Simulation summary

single Mo adatom on Sn-substituted Cu(111) (Sn in 1/4 of the top layer) by r2SCAN+rVV10 (remark: not checked against measurements; functionals disagree on its spin; the added element's arrangement is assumed) → activation energy for adatom hopping along the easiest direction 0.318 eV
a single Ru adatom on two layers of pseudomorphic Rh on Ir(111) by DFT-PBEsol (remark: not checked against measurements; functionals disagree on its spin; the added element's arrangement is assumed) → activation energy for adatom hopping along the easiest direction 0.391 eV
isolated Ni adatom on single-layer WSe2 by HSE06//r2SCAN+rVV10 (remark: the same calculation in r2SCAN+rVV10 missed its lab check on barriers) → activation energy for adatom hopping along the easiest direction 0.966 eV
lone In ad-atom on Ru(0001) by DFT-PBEsol (remark: the same calculation in r2SCAN+rVV10 missed its lab check on barriers) → activation energy for adatom hopping along the easiest direction 0.078 eV
single Cu adatom on Ru-substituted Ta(110) (Ru in 1/4 of the top layer) by r2SCAN+rVV10 (remark: not checked against measurements; the added element's arrangement is assumed) → activation energy for adatom hopping along the easiest direction 0.488 eV
adsorbed Au monomer on fully H-capped Si(111) (one H per topmost Si) by rev-vdW-DF2 (remark: the same calculation in r2SCAN+rVV10 missed its lab check on barriers; it has partly or wholly broken a bond of the surface; the program warned about an electronic state) → activation energy for adatom hopping along the easiest direction 0.576 eV
lone Ni ad-atom on W(100) by RPBE (remark: the same calculation in r2SCAN+rVV10 missed its lab check on barriers) → activation energy for adatom hopping along the easiest direction 0.865 eV, activation energy for adatom exchange with a surface atom 1.419 eV
a single Ru adatom on Co(0001) with W in a quarter of its top layer by RPBE (remark: not checked against measurements; a lower route may have been missed; functionals disagree on its spin; the added element's arrangement is assumed) → activation energy for adatom hopping along the easiest direction 0.230 eV